Computed values

a free-standing (011) film of 8 cation layers cut from monoclinic (P21/c) HfO2, with 5 H2O taken up on each face per 37 Å² cell
functional: one-shot HSE06 on r2SCAN+rVV10 orbitals and geometries
remark: the same calculation in r2SCAN+rVV10 missed its lab check
surface energy (mean of both faces, relative to the crystal and free H2O at 0 K): -0.61 J/m2
energy change from the bare film (per H2O taken up, negative if favorable): -1.036 eV

O/Cu(111) with 27.3 O atoms nm⁻² adsorbed on the originally clean surface, A = 0.66 nm² per surface cell
functional: r2SCAN+rVV10
remark: a rebuilt layer, which a real surface needn't reach
mean Bader charge (added O bonded to 4 Cu, with at least one of those over 0.6 Å above it): -1.12 e
mean O-Cu bond length (added O bonded to 4 Cu, with at least one of those over 0.6 Å above it): 1.898 Å

amorphous SiO2 with 4.1 OH groups/nm², surface O atom (bonded to Si, and to Hf of the adsorbate; 0.5 Å below the adsorbate-free surface's top heavy atom) beside the adsorbed product of the step (O)2HfCl2* + H2O → (O)2HfCl(OH)* + HCl (earlier: HfCl4 binds at O-H and loses Cl as HCl, then the grafted group loses Cl as HCl to another O-H), adsorbed at an areal density of 0.69/nm²
functional: r2SCAN ΔSCF on r2SCAN+rVV10 geometries
remark: its lab check passed, but had no case like this; one small patch, and a learned potential made the glass; the surface is metastable, as it has a lower form; the product may have lower forms
core-level O 1s binding energy (from the vacuum level of the adsorbate-free surface, calibrated to one measured line): 537.04 eV
core-level O 1s binding-energy shift (relative to the substrate's own line): -1.17 eV
initial-state part of the O 1s shift (relative to the substrate's own line): -0.84 eV
final-state (screening) part of the O 1s shift (relative to the substrate's own line): -0.33 eV

electron-impact ion-pair formation from gas-phase SiFBr2 giving SiFBr⁺ and Br⁻
functional: r2SCAN-D4//ωB97X-D3(BJ)
remark: not checked against measurements
thermochemical threshold energy at 0 K: 8.69 eV

gas-phase ion-pair formation e⁻ + Cu(CO)2 → Cu(CO)⁻ (as loosely held pieces) + CO⁺ + e⁻
functional: PBE0-D3(BJ)//ωB97X-D3(BJ)
remark: not checked against measurements; a ground state's spin is unsure
thermochemical threshold energy at 0 K: 14.61 eV

monoclinic Ga2O3, N-for-O substitution, defect charge -1, O site with CN = 4, host d(O–Ga) = 1.87–2.07 Å
functional: r2SCAN meta-GGA
remark: such values missed their lab check, which had only other elements
initial-state Ga 2p binding-energy shift from the perfect crystal (one atom 1.8 Å from the defect's centre): -0.75 eV
initial-state Ga 2p binding-energy shift from the perfect crystal (one atom 1.9 Å from the defect's centre): -0.66 eV
initial-state Ga 2p binding-energy shift from the perfect crystal (mean over 2 atoms 2.0 Å from the defect's centre): -0.71 eV

transition state of the gas-phase silylation Ni(tmeda)Cl2 + Si2H6 → Ni(tmeda)(SiH3)Cl + SiH3Cl, singlet path; tmeda: tetramethylethylenediamine
functional: ωB97X-D3(BJ)
magnitude of the imaginary frequency: 67 cm-1
Ni-Si distance (additional bond between the two reactants): 2.80 Å
Ni-Si Mayer bond order (additional bond between the two reactants): 0.18
Cl-Si distance (additional bond between the two reactants): 2.71 Å
Cl-Si Mayer bond order (additional bond between the two reactants): 0.21
total Hirshfeld charge on the first reactant's atoms: 0.02 e

SiCl3N(CH3)2 adsorbed on Si-terminated Mo5Si3(110)
functional: rev-vdW-DF2
C-N bond length within the adsorbate: 1.47 Å
N-Si bond length within the adsorbate: 1.71 Å
longest Si-Cl bond length within the adsorbate: 2.06 Å

CC(O)O(a) → CO2(a) + C(a) on the ruthenium (0001) surface
functional: rev-vdW-DF2
C-C distance in the transition state (breaking bond): 2.03 Å
magnitude of the transition state's imaginary frequency (rigid slab): 307 cm-1
net Bader charge on the adsorbate in the transition state: -0.91 e
zero-point correction to the forward barrier: -0.05 eV

hydrogen-occupied oxygen vacancy (one H) in a-In-Ga-Zn-O, metal atomic ratio In:Ga:Zn = 1:3:6
functional: HSE06 hybrid DFT
remark: a learned potential made the glass; not checked against measurements; leaves out levels buried in the valence band; some of its traps are shallow in r2SCAN, and may ionise in a larger cell
standard deviation over sites of the filled Kohn-Sham defect level (charge -1): 0.45 eV

Si(100) (2×1) reconstructed surface with every dimer atom capped by one H, reaction Si-H* + MoCp2H2 → Si-MoH2(C5H5)* + CpH (MoCp2H2 = bis(cyclopentadienyl)dihydridomolybdenum), cell footprint 1.18 nm², gas pressure set to 10 Pa
functional: transition-state theory on HSE06-D3(BJ)//r2SCAN+rVV10
remark: r2SCAN+rVV10 missed its lab check on sticking probabilities; a higher saddle may lie on the way; a lower path may exist; an upper limit; with estimated vibrations
log10 of the net rate per site in s⁻¹, ignoring competing reactions (150 °C): -10.7
log10 of the net rate per site in s⁻¹, ignoring competing reactions (250 °C): -8.7
log10 of the net rate per site in s⁻¹, ignoring competing reactions (350 °C): -7.3
log10 of the net rate per site in s⁻¹, ignoring competing reactions (450 °C): -6.3

gas-phase reaction Sr(NEt2)2 → SrH(NEt2) + EtN=CHMe
functional: PBE0-D3(BJ)
remark: not checked against measurements
reaction enthalpy at 298 K: 164.4 kJ/mol
reaction entropy at 298 K and 1 bar: 188 J/(mol K)

an O vacancy near the interface of amorphous SiO2 on amorphous InGaZnO4 (model 2), 2.3 Å into the amorphous InGaZnO4 from interface 1, total charge +1, reaction: H in the O vacancy → the vacancy + H on a nearby anion
functional: HISS + transition-state theory with a kT/h prefactor
remark: one path at one site in one model; may include a change elsewhere in the stack; not checked against measurements
log10 of the zero-point-corrected forward rate per second (at 125 °C): -8.0
log10 of the zero-point-corrected forward rate per second (at 400 °C): 0.8

dissociative electron attachment to gas-phase Se(NH2)2 forming NH2⁻ and Se(NH2)
functional: ωB97M-V//ωB97X-D3(BJ)
remark: not checked against measurements
thermochemical threshold energy at 0 K: 1.62 eV

non-crystalline In–Ga–Zn oxide with [In]:[Ga]:[Zn] = 1:1:4, O atom (bonded to 1 In, 1 Ga and 1 Zn; 3.09 Å from the defect) at interstitial H (charge -1; as H on metal; nearest metals Zn at 1.7 Å, In at 2.0 Å, Zn at 2.4 Å, Zn at 3.1 Å and Ga at 3.3 Å)
functional: r2SCAN meta-GGA
remark: such values missed their lab check; a learned potential made the glass; usually not the lowest form at this charge
quadrupole coupling C_Q of ¹⁷O: 5.10 MHz
field-gradient asymmetry η: 0.31

adsorbate-free Mo(110), surface Mo atom (bonded to 10 Mo, and to Cl of the adsorbate; level with the adsorbate-free surface's top heavy atom; one of 7 alike) beside reacted Si2Cl6 (split into 2 × ClSi (on Mo) and 4 × Cl (on Mo)), adsorbed at an areal density of 0.89/nm²
functional: r2SCAN ΔSCF on r2SCAN+rVV10 geometries
remark: its lab check passed, but had no case like this; other products may be lower
core-level Mo 3d5/2 binding energy (from the Fermi level, calibrated to one measured line): 227.73 eV
core-level Mo 3d5/2 binding-energy shift (relative to the substrate's own line): -0.16 eV
initial-state part of the Mo 3d5/2 shift (relative to the substrate's own line): -0.02 eV
final-state (screening) part of the Mo 3d5/2 shift (relative to the substrate's own line): -0.14 eV

CH2NH2 adspecies on the Si termination of tetragonal MoSi2(112)
functional: r2SCAN+rVV10//rev-vdW-DF2
remark: the same calculation in rev-vdW-DF2 missed its lab check
formation energy (against CH4(g), NH3(g) and H2(g)): 0.40 eV

the (302)[010] symmetric tilt grain boundary in rutile TiO2
functional: r2SCAN meta-GGA
remark: may depend on the cell's size; a lower structure may exist; the boundary is a wide layer
shortest O-O distance: 2.41 Å
shortest O-Ti distance: 1.76 Å
shortest Ti-Ti distance: 2.88 Å

Ge dangling bond back-bonded to three Ge atoms near the GeO2/Ge(001) interface, 0.9 Å into the Ge from interface 1, total charge 0, reaction: Ge-H + HF → Ge-F + H2
functional: HSE06 hybrid DFT
remark: one path at one site in one model; may include a change elsewhere in the stack; not checked against measurements
energy of the initial state relative to the neutral passivated site alone and HF in the gas: 0.01 eV
energy of the transition state relative to the neutral passivated site alone and HF in the gas: 1.78 eV
energy of the final state relative to the neutral passivated site alone and HF in the gas: 0.33 eV
reaction energy from separated reactants to separated products: 0.16 eV

orthorhombic NiTaTe2 (Pmna), r2SCAN-relaxed structure, c < b < a
functional: PBEsol + Boltzmann transport with a constant relaxation time
remark: the same calculation in r2SCAN missed its lab check on Hall coefficients for a constant mean free path; without dispersion, so weakly bound layers or chains may lie too far apart; so anisotropic that a polycrystal's value can lie far from the mean
ordinary weak-field Hall coefficient at 295 K (negative if electron-like) (field along a): -8.01 ×10⁻¹⁰ m³/C
ordinary weak-field Hall coefficient at 295 K (negative if electron-like) (field along b): 2.07 ×10⁻¹⁰ m³/C
ordinary weak-field Hall coefficient at 295 K (negative if electron-like) (field along c): -13.8 ×10⁻¹⁰ m³/C
ordinary weak-field Hall coefficient at 295 K (negative if electron-like) (averaged over directions): -6.58 ×10⁻¹⁰ m³/C

cubic AsGa (F-43m), [111] tensile deformation with full transverse and shear relaxation
functional: r2SCAN meta-GGA
transverse strain (perpendicular to the load and to [1-10], at 15% tensile strain): -1.3 %
transverse strain (perpendicular to the load and to [1-10], at 17.5% tensile strain): -1.3 %

Ni(PF3) adsorbate on NiSi2(111), Si-terminated
functional: rev-vdW-DF2
shortest bond from adsorbate Ni to surface Si: 2.31 Å
shortest bond from adsorbate Ni to surface Ni: 2.64 Å
Ni-P bond length within the adsorbate: 2.09 Å
F-P bond length within the adsorbate: 1.58 Å

amorphous oxide of In and Ga in the atomic ratio 1:2, O atom (neighbours Ga at 1.93 Å (which has 6 O), Ga at 1.97 Å (5 O), Ga at 2.20 Å (4 O), In at 2.21 Å (6 O); 3.07 Å from the defect) at an O vacancy holding one H (charge 0; as H on metal; the missing O was bonded to 2 In and 1 Ga; nearest metals In at 1.8 Å, Ga at 1.9 Å, In at 2.4 Å, Ga at 3.2 Å and Ga at 3.3 Å)
functional: LAK on r2SCAN geometries
remark: not checked against measurements; a learned potential made the glass; it may ionize in a larger cell; this form is never the stable one in HSE06
isotropic ¹⁷O hyperfine coupling: -50.9 MHz
principal ¹⁷O hyperfine value (smallest in size): -41.6 MHz
principal ¹⁷O hyperfine value (middle in size): -41.7 MHz
principal ¹⁷O hyperfine value (largest in size): -69.4 MHz

amorphous InGaZnO4 with a low mass density of 4.75 g cm⁻³, 10 non-hydroxyl O atoms (those within 4 Å of the defect) at interstitial H (charge +1; as a hydroxyl; nearest metals Ga at 2.2 Å, Zn at 2.3 Å, Zn at 2.4 Å, In at 3.1 Å and Ga at 3.1 Å)
functional: r2SCAN meta-GGA
remark: not checked against measurements; a learned potential made the glass; includes a lasting rearrangement of the glass; without the cell's charged background, about 0.2 eV higher per unit of positive charge
mean initial-state O 1s binding-energy shift (relative to the same atoms without the defect): 0.11 eV

gaseous Hf(OMe)3(SMe), name: (methanethiolato)trimethoxohafnium
functional: ωB97X-D3(BJ)
shortest Hf-O distance (center to ligand): 1.915 Å
longest Hf-O distance (center to ligand): 1.925 Å
Hf-S distance: 2.444 Å
smallest O-Hf-O angle: 109 degrees
largest O-Hf-O angle: 111 degrees
smallest O-Hf-S angle: 107 degrees

gas-phase ion-pair formation e⁻ + BF3(SMe2) → BF3⁻ + Me2S⁺ + e⁻
functional: PBE0-D3(BJ)//ωB97X-D3(BJ)
remark: not checked against measurements
thermochemical threshold energy at 0 K: 9.35 eV

IrAl (CsCl prototype), Σ5 (310)[001] symmetric tilt GB, Cu on Ir site, substitutional at an Ir site 2.1 Å from the GB plane, one solute per 0.85 nm²
functional: r2SCAN meta-GGA
remark: not checked against measurements
segregation energy from a substitutional site in bulk IrAl (negative if bound): 0.09 eV

hexagonal BaSi2 (P6/mmm), relaxed using the r2SCAN functional
functional: DFT (PBEsol)
remark: the lattice has imaginary phonons at 295 K in one or more functionals
ballistic conductance per area (across the (0001) plane): 0.346 ×10¹⁵ S/m²
ballistic conductance per area (across the (10-10) plane): 0.711 ×10¹⁵ S/m²
ballistic conductance per area (across the (11-20) plane): 0.715 ×10¹⁵ S/m²
ballistic conductance per area (across the (10-11) plane): 0.624 ×10¹⁵ S/m²

4H-polytype SiC, (0001) surface with bilayer steps, remaining dangling bonds terminated by H, reaction GeH4(g) → GeH3* + H* (dissociative adsorption; GeH3 goes to the C atom and H to the Si atom) at an atom of a step's edge and a top atom bonded to it (bare C and bare Si), lateral cell area of 2.62 nm²
functional: r2SCAN+rVV10
remark: this method missed its lab check on barriers
activation barrier (from the adsorbed state): 0.31 eV
transition-state energy (relative to the separated reactants): -0.19 eV
reverse barrier: 2.27 eV

bare α-Al2O3(0001), surface O atom (bonded to 3 Al, and to Si of the adsorbate; 0.1 Å below the adsorbate-free surface's top heavy atom; one of 3 alike) beside reacted SiH2 (split into Si (on O) and 2 × H (on Al)), coverage 0.73 per nm²
functional: r2SCAN+rVV10
remark: other products may be lower
shortest bond length O-Al: 1.89 Å
longest bond length O-Al: 2.10 Å
bond length O-Si (to the adsorbate): 1.80 Å

Cl_O defect in a-In-Ga-Zn-O with a cation ratio of In:Ga:Zn = 1:3:2, O site with d(O–Ga) = 1.84, 2.01 Å and d(O–Zn) = 1.98, 2.16 Å in the defect-free cell, ε_F at CBM, μ = ½E(Cl2) and ½E(O2)
functional: r2SCAN meta-GGA
remark: a learned potential made the glass; not checked against measurements; one site in one model; a lower form of another sort isn't counted
formation energy (charge +1): 2.72 eV

Si dangling bond back-bonded to three Si atoms near the SiO2/Si(001) interface, 0.7 Å into the Si from interface 2, total charge +1, reaction: Si-H + H on an anion → bare Si + H2
functional: HSE06 hybrid DFT
remark: one path at one site in one model; an end point may not be fully relaxed; this method missed its lab check
energy of the transition state relative to the neutral dangling bond alone, H2 in the gas and a hole at the valence edge of Si: 0.40 eV
energy of the final state relative to the neutral dangling bond alone, H2 in the gas and a hole at the valence edge of Si: 0.09 eV